crystal	system	theory	remark	result
a Si dangling bond (backed by one Ge, one O and one Si) near the interface of HfO2/SiO2 on Si0.75Ge0.25(001) strained to Si	0.6 Å into the Si0.75Ge0.25 from interface 1, the upper (001) face of Si0.75Ge0.25 against SiO2	HSE06	one site in one model; one charge is only metastable; this method failed its lab check on Si and SiC	vertical trap level above E$_{V}$ of Si$_{0.75}$Ge$_{0.25}$, charge state -1 → 0 0.66 eV; relaxation energy after the vertical transition from charge -1 to 0 0.47 eV; mass-weighted distortion ΔQ (0/-1) 2.8 amu^½ Å
near-interface Si vacancy in a pseudomorphic Si$_{0.75}$Ge$_{0.25}$/Si(001) heterostructure	depth in Si$_{0.75}$Ge$_{0.25}$ = 0.7 Å relative to interface 1, first-shell neighbours 1×Ge, 3×Si	HSE06	one site in one model; this method missed its lab check	vertical trap level above E$_{V}$ of Si$_{0.75}$Ge$_{0.25}$, charge state 0 → -1 0.66 eV; relaxation energy after the vertical transition from charge 0 to -1 0.18 eV; vertical trap level above E$_{V}$ of Si$_{0.75}$Ge$_{0.25}$, charge state -1 → 0 0.31 eV; relaxation energy after the vertical transition from charge -1 to 0 0.17 eV; mass-weighted distortion ΔQ (0/-1) 2.8 amu^½ Å